DFT results

Q: What does r²SCAN+D3(BJ) give for LiCdCl3 in Cmc21 (on the lattice of LiZnCl3)?
A: The electron band mass is 0.49 m0.

Q: What does HSEsol give for Ba3SrTa2O9 in P-3m1?
A: The theoretical direct gap Eg,dir is 4.982 eV.

Q: What does DFT-LDA give for tetragonal FeNiAg2 in P4mm, no. 99 (keeping the FeNiCu2 lattice)?
A: The D(E) averaged from about 0.2 eV below to about 0.2 eV above EF is 0.705 states/eV per atom, the mean Fermi speed is 3.533 10⁵ m/s, the spin polarization around the Fermi energy is -29.04 % and the largest atomic spin magnetic moment is 2.069 Bohr magnetons.

Task: estimate the optB88-vdW result for rhombohedral Ir2AgCu3Al2 in R3m, no. 160 (+2% (0001) biaxial strain, out-of-plane dimension fixed).
Answer: D(E) averaged from about 0.2 eV below to about 0.2 eV above EF 0.436 states/eV per atom